theta-TaN in P-6m2
functional: r2SCAN meta-GGA
electronic density of states near the Fermi level (within about 0.2 eV): 0.029 states/eV per atom

Br1 Cs1 Ge1 I2 in P1, neutral I_Ge center, 30-site supercell
functional: N12
remark: doubtful
total magnetic moment per cell: 0.192 Bohr magnetons
largest atomic spin magnetic moment: 0.039 Bohr magnetons

ordered Mg0.2Cd0.8S(11-20) surface in R3m, slab thickness = 4.1 Å
functional: HSE06 hybrid DFT
nearest-neighbor distance averaged over all atoms: 2.433 Å
film thickness t from the outermost nuclear positions: 2.448 Å
shortest interatomic distance: 2.360 Å

C2 P2 Ti3 V1(11-20) surface in P3m1, slab thickness = 7.8 Å
functional: r2SCAN meta-GGA
nearest-neighbor distance averaged over all atoms: 2.127 Å
film thickness t from the outermost nuclear positions: 6.941 Å
shortest interatomic distance: 1.949 Å

Br1 Cs2 I5 Ta1 in I4mm, S_Br center, 1 of 4 replaced
functional: DFT-LDA
electronic density of states near the Fermi level (within about 0.4 eV): 0.647 states/eV per atom

Mg3 Pt2 Sn2 in P63/mmc, Ag_Mg center (11-fold site), 1 of 18 replaced
functional: PET-MAD-S 1.6 (machine-learned potential)
energy of substitution: 0.47 eV

Mo3 N4 Ti5 in Pmm2, neutral V_N center (next to 5 Mo and 1 Ti), 24-site supercell
functional: r2SCAN meta-GGA
average nearest-neighbor outward relaxation at the defect site: -0.071 Å
greatest distance moved by any host atom: 0.296 Å

Al2 In1 Rh8 Sc4 Tl1 in I4/mmm
functional: HSE06 hybrid DFT
calculated band gap Eg: 0.00 eV

ordered Ba0.5Sr0.5Hf0.5Zr0.5O3 in P21, Rb_Ba center, 1 of 4 replaced
functional: DFT-LDA
remark: doubtful: it includes the strain energy of another functional's geometry
energy of substitution: 4.64 eV

Al2 Ti1(1 0 0) surface in Pmmn, slab thickness = 7.7 Å
functional: r2SCAN meta-GGA
E_vac − EF: 3.75 eV

Br1 Cl3 Cs2 Yb1 in Immm
functional: PET-OMat-S (machine-learned potential)
atomic volume: 37.4 Å3/atom

C6 Mo2 Ti3 W1 in C2/m, neutral V_Ti center (site 2 of 2), 36-site supercell
functional: r2SCAN+SOC
electronic density of states near the Fermi level (within about 0.4 eV): 0.303 states/eV per atom